Simulation summary

MgHf2Ir3 in P4/mmm | r²SCAN | formation energy from the elements -0.88 eV/atom
Be3Zn3S4Te2 in P3m1 | WC (remark: doubtful: it includes the strain energy of another functional's geometry) | formation energy from the elements -0.68 eV/atom
HgInNO in Pmc21 | HSE06 | formation energy from the elements -0.07 eV/atom
Zr4C2SbS in P-6m2 | r²SCAN | formation energy from the elements -1.26 eV/atom
Li2ThGeSe2S2 in P2/m | LDA | formation energy from the elements -1.25 eV/atom
Zr4Ni4AlGaSb2 in I-4 | GAM | formation energy from the elements -0.31 eV/atom
Zn5S2SeTe2 in C2/m | r2SCAN+rVV10 | formation energy from the elements -0.48 eV/atom
TaMoN in P4/nmm | WC | formation energy from the elements -1.06 eV/atom